Computed values

## orthorhombic Sc2PbS4 (space group Pnma)
PBEsol results
electron effective mass: 0.65 m_0

## trigonal MgZn5STe5 (space group P3m1)
PBEsol results
electron effective mass: 0.15 m_0

## zinc-blende ZnS, +2.4% biaxial strain in the (001) plane
LDA results
electron effective mass: 0.16 m_0
measured: unstrained ZnS (zincblende, F-43m): electron mass = 0.3 m_e (298 K)

## orthorhombic Sc2In3AlN6 (space group Pmm2), at 2 GPa
PBEsol results
electron effective mass: 0.15 m_0

## tetragonal In5AlP6 (space group P-4m2), +2.4% uniaxial strain along [001]
PBE results
electron effective mass: 0.06 m_0

## zircon-type LuPO4 (space group I41/amd)
r2SCAN+rVV10 results
electron effective mass: 0.47 m_0

## monoclinic Sc2InGa3N6 (space group Pm), -1.5% biaxial strain in the (010) plane
PBEsol results
electron effective mass: 0.22 m_0

## monoclinic BaTiO2S (space group Pm), -2.4% uniaxial strain along [010], other dimensions held
r²SCAN results
remark: doubtful
electron effective mass: 1.19 m_0